crystal & case & functional & remark & result \\
\hline
YF$_3$(010) & reaction Y* + 3 F* + 2 C2H6(g) → Y vacancy + YF(C2H5)2(g) + 2 HF(g) at a top Y atom (originally bonded to 8 F), lateral cell area of 1.66 nm² & r2SCAN+rVV10 & this method missed its lab check on which materials etch & ΔE$_{rxn}$ per atom removed (overall reaction) 11.98 eV \\
amorphous Al2O3 with 7.2 OH per nm² & reaction Mo(MeCp)(CO)2(NO) → Mo(MeCp)(CO)(NO)* + CO (Mo(MeCp)(CO)2(NO) = dicarbonyl(methylcyclopentadienyl)(nitrosyl)molybdenum) at a full inhibitor layer of acetylacetone (enol) (bound by Hacac + OH* → C5H7O2* + H2O; 3.6 per nm²), 1.11 nm² cell, gas at 10 Pa & transition-state theory on rev-vdW-DF2//r2SCAN+rVV10 & not checked against measurements; a surface atom is drawn up, over an unknown barrier; an unconfirmed saddle; one patch of a glass that a learned potential made; the slab has a lower form; with estimated vibrations & decadic logarithm of the rate coefficient in s⁻¹ for reaction out of the adsorbed state at 250 °C -12.9 \\